Calculated properties

Sr2CuGa7 in P-4m2, #115; r2SCAN; plasma energy ħω_p 4.8 eV; ⟨v_F²⟩^(1/2) 0.75 ×10⁶ m/s; Fermi-level density of states g(EF) summed over spin 0.31 per eV per atom; λe-ph 0.62; transport e-ph coupling strength (λtr) 0.67; phonon energy at which the cumulative transport electron-phonon coupling reaches half its total 9.0 meV
Sc3CuO in Cmcm, #63; r2SCAN; plasma energy ħω_p 2.4 eV; ⟨v_F²⟩^(1/2) 0.19 ×10⁶ m/s; Fermi-level density of states g(EF) summed over spin 0.95 per eV per atom; λe-ph 0.51; transport e-ph coupling strength (λtr) 0.52; phonon energy at which the cumulative transport electron-phonon coupling reaches half its total 22 meV